At the r2SCAN-D4//ωB97X-D3(BJ) level, the gas-phase dissociative ionization e⁻ + Mg(SH) → Mg⁺ + SH + 2 e⁻ (remark: not checked against measurements) shows a thermodynamic threshold energy at 0 K of 9.62 eV. According to r2SCAN-D4//ωB97X-D3(BJ), the gas-phase dissociative ionization e⁻ + Ni(NH2) → Ni + NH2⁺ + 2 e⁻ (remark: not checked against measurements; the double hybrid and the other functionals disagree; an electronic state is unsure) has a thermodynamic threshold energy at 0 K of 13.88 eV. According to ωB97M-V//ωB97X-D3(BJ), the gas-phase dissociative electron attachment e⁻ + tBuNH2 → NHtBu⁻ + H (parent molecule: tert-butylamine) (remark: not checked against measurements) has a thermodynamic threshold energy at 0 K of 3.52 eV. At the r2SCAN-D4//ωB97X-D3(BJ) level, the gas-phase dissociative electron attachment e⁻ + Ru(allyl)Br(CO)2 → RuBr(CO)2 + allyl⁻ (remark: not checked against measurements) shows a thermodynamic threshold energy at 0 K of 1.86 eV.